Calculations on the (312) surface of Fe2Co13 (C2/m) with r²SCAN yield a work function of 4.9 eV.

Calculations on Cu2ZnGeTe4 (I-4) with r²SCAN+rVV10 yield a density of 6.02 g/cm³, an energy above competing phases of 11 meV/atom, a cohesive energy of 3.21 eV/atom and a states at Fermi level of 0.01 per eV per atom. When Cu2ZnGeTe4 (stannite, I-42m) is measured, the density is 6.067 g/cm³ (300 K, X-ray).